Calculated properties

| formula | symmetry | system | method | remark | result |
|---|---|---|---|---|---|
| Al4GaAs4Sb(11-20) slab | R3m | 4.1 Å film | DFT (PBE) | - | ionization energy 5.44 eV |
| TiN(110) slab | - | 9.0 Å film | PW91 | doubtful: it includes the strain energy of another functional's geometry | surface energy 2.60 J/m² |
| GeSi2N4 | Imma | - | PBE0@PBE | - | calculated widest gap near the Fermi level 3.845 eV; calculated gap between filled and empty levels 3.845 eV |
| ordered Zr0.5Ti0.5O2(010) slab | Pc | 9.9 Å film | PET-OMat-S (machine-learned potential) | - | surface energy 0.62 J/m² |
| Ta2Na3SbO9 | P-3m1 | - | DFT (PBE) | doubtful | hole mass (harmonic mean over directions) 1.505 m_e |
| Nb3Sb | P42/mmc | neutral C interstitial, under -2.4% of biaxial strain in the (001) plane, 32-atom cell, Nb-rich | DFT (PBE) | doubtful: it includes the strain energy of another functional's geometry | formation energy 3.08 eV |
| TiGe2O6(001) slab | C2 | 5.8 Å film | DFT (PBEsol) | - | electron affinity 4.92 eV |
| W2NbCN2(100) slab | C2 | 6.1 Å film | PET-OMAD-S (machine-learned potential) | - | surface energy 3.14 J/m² |
| ordered GaTe0.5Se0.5 | P6_3mc | atomically thin sheet, 1 layer | GLLB-SC | - | hole mass (harmonic mean over directions) 0.206 m_e |
| Al2ZnO4 spinel | Fd-3m | neutral zinc-on-aluminum antisite defect, 28-atom cell | DFT (PBEsol) | doubtful: the moment doesn't fit the electron count, so bands are partly filled on this k-mesh | calculated widest gap near the Fermi level 3.336 eV; calculated gap between filled and empty levels 0.000 eV |
| Zn2Mg3CdO6 | P1 | - | DFT-LDA | doubtful: it includes the strain energy of another functional's geometry | formation energy -2.21 eV per atom |
| In5NAs4 | R3m | - | DFT (PBE) | - | formation energy -0.03 eV per atom |
| WZnO4(001) slab | P2/c | 7.5 Å film | HSE06@PBE | - | calculated band gap 4.61 eV |
| Nb2YLaO8 | C2 | neutral native niobium interstitial, 24-atom cell, from the pure elements | DFT (PBEsol) | doubtful: it includes the strain energy of another functional's geometry | formation energy 1.93 eV |
| IrCo3Mn4Si4 | Pm | - | r²SCAN+rVV10 | - | magnetic moment 1.22 μB per atom |
| MgZnO2 | P3m1 | - | DFT (PBEsol) | - | volume 11.9 Å³ per atom |